First-principles data

At the DFT-HSE06 level, orthorhombic Nb2Au3 (Fmmm, no. 69) shows an electronic DOS in a window of about ±0.4 eV centered on the Fermi energy of 0.569 states/eV per atom.

According to DFT-HSE06, orthorhombic LiNi2P2 (Fmmm, no. 69) has an electronic DOS in a window of about ±0.4 eV centered on the Fermi energy of 0.357 states/eV per atom.